DFT results

m-hafnia, barium replacing hafnium (Ba_Hf), charge -1, spin 1/2, about C1 symmetry, nucleus: O with 2 Hf at 2.00 to 2.06 Å, 1 O at 2.04 Å and 1 Ba at 2.45 Å, 2.04 Å from the atom with the most spin by hybrid DFT (HSE06) (remark: this charge is never the stable one) -> ¹⁷O A_iso -65.6 MHz, axial component of the ¹⁷O hyperfine tensor, (A∥ − A_iso)/2 -73.2 MHz, electric quadrupole interaction constant eQV_zz/h of O-17 -6.46 MHz, quadrupole asymmetry parameter 0.36, Voronoi atomic spin population ρ 0.432 electrons, site-projected net spin of s character (PAW sphere) 0.011 electrons
HfZrO4 in Pc, Sc on Hf's site next to interstitial H, polar orthorhombic phase, Hf and Zr in alternate (001) planes, charge +1, spin 1/2, about C1 symmetry, nucleus: O with 2 Hf at 2.02 to 2.23 Å and 1 Zr at 2.17 Å, 2.57 Å from the atom with the most spin by hybrid DFT (HSE06) -> ¹⁷O A_iso -15.8 MHz, axial component of the ¹⁷O hyperfine tensor, (A∥ − A_iso)/2 -15.9 MHz, electric quadrupole interaction constant eQV_zz/h of O-17 2.00 MHz, quadrupole asymmetry parameter 0.86, Voronoi atomic spin population ρ 0.091 electrons, site-projected net spin of s character (PAW sphere) 0.003 electrons
rutile titanium dioxide in P4_2/mnm, tetragonal, platinum replacing titanium (Pt_Ti), charge +1, spin 1/2, about C1 symmetry, nucleus: O with 1 Pt at 1.90 Å and 2 Ti at 2.12 to 2.15 Å, with the most spin by r²SCAN on HSE06 geometries (remark: in a test radical the isotropic part was over 25% off the all-electron value) -> ¹⁷O A_iso -50.8 MHz, axial component of the ¹⁷O hyperfine tensor, (A∥ − A_iso)/2 -63.9 MHz
theta-aluminum oxide, complex formed by gallium replacing aluminum and an oxygen-site vacancy (Ga_Al–V_O), charge +1, spin 1/2, on the Al site with 4 O at a mean 1.77 Å and the O site with 3 Al at a mean 1.83 Å, about Cs symmetry, nucleus: O with 3 Al at 1.77 to 1.89 Å, 3.39 Å from the atom with the most spin, mean of 2 alike by hybrid DFT (HSE06) (remark: this charge is never the stable one) -> ¹⁷O A_iso -6.65 MHz, axial component of the ¹⁷O hyperfine tensor, (A∥ − A_iso)/2 -1.87 MHz, electric quadrupole interaction constant eQV_zz/h of O-17 3.60 MHz, quadrupole asymmetry parameter 0.12, Voronoi atomic spin population ρ 0.014 electrons, site-projected net spin of s character (PAW sphere) 0.001 electrons